We ran PBEsol on Na3LiH4Se4 (P2, no. 3) and found that its mean interatomic distance between lithium and its 4 nearest neighbouring atoms is 2.673 angstrom and its mean interatomic distance between sodium and its 4 nearest neighbouring atoms is 2.893 angstrom.